CaGeO3 garnet: calculated and measured properties

### Density
| source | value | notes |
|---|---|---|
| r2SCANh | 4.44 g/cm³ | calculated |
| hybrid DFT (HSE06) | 4.39 g/cm³ | calculated |
| DFT (r2SCAN) | 4.41 g/cm³ | calculated |
| experiment | 4.44 g/cm³ | garnet |

### Bulk modulus
| source | value | notes |
|---|---|---|
| DFT (r2SCAN) | 129 GPa | calculated |
| experiment | 124 GPa | garnet |

### Transverse speed of sound
| source | value | notes |
|---|---|---|
| DFT (r2SCAN) | 3.9 km/s | calculated |
| experiment | 3.91 km/s | garnet, polycrystal, sample density 4.35 g/cm3 |